formula	symmetry	case	functional	result
Ba3Sb2O	Pbam	neutral O vacancy, O-rich	r2SCAN+rVV10	unrelaxed formation energy 5.73 eV; change of net moment 1.9 μB
Cu6ZnO8 (copper zinc oxide)	Fm-3m	neutral copper vacancy, μ_Cu at the Cu-rich limit	r2SCAN	unrelaxed formation energy 3.39 eV; change of net moment -1.2 μB
SmIr2Ge2 (samarium iridium germanide)	P4/nmm	neutral germanium vacancy, 2b site (0.75, 0.25, 0.5), under Ge-rich conditions	r2SCAN	unrelaxed formation energy 2.02 eV; change of net moment without 4f moments 0.0 μB
NdScSi	I4/mmm	neutral Si vacancy, Si-rich	r2SCAN	unrelaxed formation energy 3.20 eV; change of net moment without 4f moments 1.1 μB